Computed values

clean (110) facet of Mo, tetrakis(ethylmethylamido)hafnium adsorbed, lateral cell area 1.12 nm², under 10 Pa of gas; transition-state theory on optB88-vdW//r²SCAN+rVV10 (remark: not checked against measurements; crowded by its periodic images); log10 of the equilibrium fractional coverage by the intact molecule, ignoring reactions (250 °C) 0.0
clean (111) facet of Cu, acetone adsorbed, lateral cell area 0.88 nm², under 10 Pa of gas; transition-state theory on rev-vdW-DF2//r²SCAN+rVV10 (remark: this method missed its lab check on desorption); log10 of the equilibrium fractional coverage by the intact molecule, ignoring reactions (250 °C) -8.1
amorphous Si3N4 with 4.3 NH2 and 4.3 NH per nm², iodoethane adsorbed, 1.16 nm² cell, gas at 10 Pa; transition-state theory on ωB97M-V//r²SCAN+rVV10 (remark: not checked against measurements; one patch of a glass that a learned potential made; the slab has a lower form); log10 of the equilibrium fractional coverage by the intact molecule, ignoring reactions (250 °C) -7.2
amorphous SiO2 surface with an OH density of 4.1 nm⁻², triethylaluminium adsorbed on a full inhibitor layer of (dimethylamino)trimethylsilane (bound by SiMe3(NMe2) + H* → SiC3H9* + C2H7N; 2.8 per nm²), lateral cell area 1.45 nm², under 10 Pa of gas; transition-state theory on r²SCAN+rVV10 (remark: not checked against measurements; one patch of a glass that a learned potential made; the slab has a lower form; with estimated vibrations); log10 of the equilibrium fractional coverage by the intact molecule, ignoring reactions (250 °C) -7.5
clean (100) surface of TiN, tetrakis(dimethylamido)molybdenum adsorbed on a full inhibitor layer of bis(dimethylamino)dimethylsilane (bound by SiMe2(NMe2)2 → SiC4H12N* + C2H6N*; 1.1 per nm²), lateral cell area 1.78 nm², under 10 Pa of gas; transition-state theory on rev-vdW-DF2//r²SCAN+rVV10 (remark: not checked against measurements; its electronic state is in doubt; with estimated vibrations); log10 of the equilibrium fractional coverage by the intact molecule, ignoring reactions (250 °C) -9.7
bare W(110), methoxo(methyl)bis(methylcyclopentadienyl)hafnium adsorbed on a full inhibitor layer of pyridine (bound by pyridine → C5H4N* + ½ H2; 4.7 per nm²), 1.48 nm² cell, gas at 10 Pa; transition-state theory on r²SCAN+rVV10 (remark: not checked against measurements; with estimated vibrations); log10 of the equilibrium fractional coverage by the intact molecule, ignoring reactions (250 °C) -9.0
amorphous Al2O3 with 7.2 OH per nm², MoCl5 adsorbed on a full inhibitor layer of aniline (bound by aniline + OH* → C6H6N* + H2O; 4.5 per nm²), 1.11 nm² cell, gas at 10 Pa; transition-state theory on optB88-vdW//r²SCAN+rVV10 (remark: not checked against measurements; one patch of a glass that a learned potential made; the slab has a lower form; with estimated vibrations); log10 of the equilibrium fractional coverage by the intact molecule, ignoring reactions (400 °C) -7.9
amorphous HfO2 surface with an OH density of 6.7 nm⁻², tricarbonyl(trimethylenemethane)ruthenium adsorbed on a full inhibitor layer of aniline (bound by aniline + OH* → C6H6N* + H2O; 4.2 per nm²), lateral cell area 1.19 nm², under 10 Pa of gas; transition-state theory on r²SCAN+rVV10 (remark: not checked against measurements; one patch of a glass that a learned potential made; with estimated vibrations); log10 of the equilibrium fractional coverage by the intact molecule, ignoring reactions (250 °C) -9.8